aqueous [TeO(HO2)(OH)4]⁻, octahedral, singlet, ligand bound by 1 O, protonated at O; ligand, in any protonation state: peroxide by B3LYP-D4/C-PCM with 12 explicit outer waters → mean coordination bond length ⟨Te–O_lig⟩ 2.079 angstrom, mean Te–oxo bond distance 1.869 angstrom, mean bond length ⟨Te–OH⟩ 1.995 angstrom, count of donated hydrogen bonds to outer-sphere water 4, nHB accepted from outer-shell waters 7